Computed values

Formula & Space group & Case & Method & Result \\
\hline
Sc4Mg3Cu & P4/mmm & - & DFT-LDA & density 3.22 g/cm^3; E$_{hull}$ (compound itself excluded from the hull) 22 meV per atom; Fermi-level density of states 1.14 per eV per atom \\
Hf3SnN & Cmcm & (011) surface & DFT-LDA & surface energy γ 1.98 J/m^2 \\